First-principles data

Compound; Symmetry; Method; Result
alpha-Zn2V2O7; #15; the study of doping limits (r2SCAN, against HSE06's band edges); "n-type Fermi-level pinning position below the conduction band edge -0.04 eV; p-type pinning level E_pin − E_VBM 1.47 eV; lower of the n-type and p-type doping limits -0.04 eV"
TiCo2Al5(114); #139; DFT (r2SCAN); surface formation energy 1.9 J/m^2
La2Pd2O7; Fd-3m; r2SCAN+rVV10; B0 183 GPa
Ni3Zn4; #176; DFT (r2SCAN); magnetic moment per atom 0.0 μB per atom